Computed values

Task: estimate the DFT (PBE) result for a (10-10)-oriented surface of Li₅Al₄ in #164 (11.5 Å thick film).
Answer: E_vac − EF 3.09 eV

Task: estimate the PBE0@PBE result for a (100)-oriented surface of MgZn₄S₅ in #82 (8.6 Å thick film).
Answer: calculated E_gap 3.55 eV

Q: What does DFT-LDA give for a (10-11)-oriented surface of Co₆MoSi₆ in #191 (11.0 Å thick film)?
A: The DOS near EF (about ±0.2 eV) is 0.765 states/eV per atom.

Q: What does r2SCAN meta-GGA give for a neutral V_O center (2-fold site) in zirconium dioxide in #62 (supercell of 24 atoms)?
A: The calculated largest eigenvalue gap in the neighborhood of the Fermi level is 3.208 eV and the calculated HOMO-LUMO gap is 1.575 eV.
Measurements on ZrO2 (phase not stated) find a band gap of 5.8 eV (gate oxide).